First-principles data

## near-interface V_O–H defect in an a-SiO2/ML MoS2 stack, a-SiO2 side of interface 1, d = 1.8 Å
HSE06+D3(BJ) results
remark: one site in one model; the passivant doesn't stay bonded at the defect; this method missed its lab check
isotropic Mo-95 hyperfine coupling of the atom with the most spin (charge state +2): 55.1 MHz